Calculated properties

We ran r²SCAN on borosilicate glass with 4 B per 15 Si and one extra Ni atom (charge 0, mean over cells' lowest sites) (remark: this method missed its lab check; the glass is a bond-switching model) and found that its nearest-neighbor distance of Ni is 1.85 Å.

When an extra Ni atom in hydrogenated amorphous silicon carbonitride (SiCN:H) with 21% H (charge +3, mean over cells' lowest sites) is calculated with r²SCAN (remark: this method missed its lab check; the glass is a bond-switching model; the guest binds to a flaw of the glass in some cells; charge or spin leaves the guest in some cells), the nearest-neighbor distance of Ni is 1.84 Å.

When Ni_In at the P core of the perfect 60° dislocation in indium phosphide (F-43m) (Burgers vector 1/2⟨110⟩, line along ⟨110⟩, glide plane (111), core structure: glide set, with a 5/7 ring and a single period, one defect per 16.7 Å of line) is calculated with r²SCAN, the nearest-neighbour distance of Ni in the bulk, charge state -1 is 2.32 Å, the Löwdin charge of Ni in the bulk, charge state -1 is 0.86 e and the Hirshfeld μ(Ni), bulk site, charge state -1 is 1.29 μB.

We ran r²SCAN on Ni on Si's site at the Si core of the Lomer edge dislocation in SiC (F-43m) (Burgers vector 1/2⟨110⟩, line along ⟨110⟩, glide plane (001), core structure: 5/7 ring, one defect per 12.3 Å of line) (remark: the crystal between the cell's cores is strongly sheared) and found that its nearest-neighbour distance of Ni in the bulk, charge state -1 is 1.98 Å, its Löwdin charge of Ni in the bulk, charge state -1 is 1.12 e and its Hirshfeld μ(Ni), bulk site, charge state -1 is 1.56 μB.

When interstitial Ni in amorphous SnO2 (charge +3, mean over cells' lowest sites) is calculated with r²SCAN (remark: this method missed its lab check; a learned potential made the glass), the nearest-neighbor distance of Ni is 1.83 Å.